Ta2NbB2 (tantalum niobium boride) (#127), (1 1 1) face / DFT-r2SCAN / specific surface energy: 3.30 J/m^2
intermetallic LaPt4Cu(10-10) slab (#187) / DFT-r2SCAN / specific surface energy: 1.63 J/m^2
sillenite-type Bi12SiO20(3 0 1) slab / DFT-r2SCAN / specific surface energy: 0.58 J/m^2
Sr4Al6WO16 (strontium aluminum tungsten oxide) (#82), (2 1 1) face / DFT-r2SCAN / specific surface energy: 1.31 J/m^2
PbSn2GeTe4(11-20) slab (#160) / r2SCAN+rVV10 / specific surface energy: 0.43 J/m^2
Ti2NTe2 (I4/mmm), (001) surface / r2SCAN+D4 / specific surface energy: 0.15 J/m^2
LiCu2S2 (lithium copper sulfide) (#122), (1 1 2) face / DFT-r2SCAN / specific surface energy: 0.41 J/m^2
Cs4Rb4Po(1 3 0) slab (#87) / DFT-r2SCAN (remark: perhaps lowered by a distortion) / specific surface energy: 0.09 J/m^2
Ta3B2 (tantalum boride) (#127), (2 1 1) face / DFT-r2SCAN / specific surface energy: 3.44 J/m^2
Sc2O2Te (P-3m1), (01-12) surface / DFT-r2SCAN / specific surface energy: 0.51 J/m^2
AuAlTe2 (gold aluminum telluride) (#122), (1 0 2) face / r2SCAN+rVV10 / specific surface energy: 0.36 J/m^2
α-Zn3P2(1 0 1) slab / DFT-r2SCAN / specific surface energy: 0.43 J/m^2
Al2HfTi5N9H2(0001) slab (#156) / DFT-r2SCAN / specific surface energy: 0.04 J/m^2
Cr5C4N(1 3 1) slab (#38), no spin / DFT-PBEsol / specific surface energy: 4.24 J/m^2
Al2Ti3Si2O13(2-1-12) slab (#149) / DFT-r2SCAN / specific surface energy: 1.35 J/m^2
BeAl3As3Te(0 1 0) slab (#31) / DFT-r2SCAN / specific surface energy: 0.44 J/m^2
Nb4As3Se(21-30) slab (#187) / DFT-r2SCAN / specific surface energy: 1.87 J/m^2
AsOCl (P212121), (103) surface / r2SCAN+D4 / specific surface energy: 0.14 J/m^2
NiGeTe (Pca21), (010) surface, no spin / DFT-r2SCAN / specific surface energy: 0.36 J/m^2
CuGaSi2P4 (I-4), (103) surface / DFT-r2SCAN (remark: may be polar) / specific surface energy: 1.11 J/m^2
CaNi3O5 (calcium nickel oxide) (#11), (0 1 0) face / DFT-r2SCAN / specific surface energy: 1.50 J/m^2
intermetallic Y2Au6In(0 0 1) slab (#139) / DFT-r2SCAN / specific surface energy: 0.79 J/m^2
LiGaGe6 (lithium gallium germanide) (#169), (21-30) face / r2SCAN+rVV10 (remark: perhaps lowered by a distortion) / specific surface energy: 1.04 J/m^2
Mn2GeSi(0 0 1) slab (#4) / DFT-r2SCAN / specific surface energy: 1.43 J/m^2